First-principles data

β-Si3N4(0001) with 6.0 NH2 and 6.0 NH per nm², etch step (*N)2(*NH)ZrF + HF(g) + H2O(g) → (*N)2ZrF2···*NH2 + H2O(g) (HF adding across the Zr-N back bond (to *NH), with H2O as the proton's relay; Zr in place of the reacting Si atom; the site also has a dative bond to *NH), 1.50 nm² cell / RPBE//r2SCAN+rVV10 (remark: not checked against measurements; a proton is already shared or passed in the adsorbed state) / energy change on co-adsorbing the two unreacted molecules (negative means bound) -0.72 eV
amorphous SiO2 with 4.1 OH per nm², etch step (*O)3Si(OH) + HF(g) + HF(g) → (*O)3SiF + HF(g) + H2O(g) (HF replacing OH, with a second HF as the proton's relay), at a site where one Si atom starts bonded to O at 1.59, O at 1.61, O at 1.64, O at 1.65 Å, 1.45 nm² cell / r2SCAN+rVV10 (remark: not checked against measurements; one patch of a glass that a learned potential made; one site of one small amorphous model; the surface is metastable, as it has a lower form) / total co-adsorption energy of the two molecules in the initial state, negative for binding -1.47 eV / energy of reaction between the separated reactants and the separated products -0.16 eV / overall reaction energy at the most favorable site found, separated reactants to separated products -0.30 eV / reaction energy with products still adsorbed, relative to the separated reactants -0.99 eV / total desorption energy of both gaseous products 0.83 eV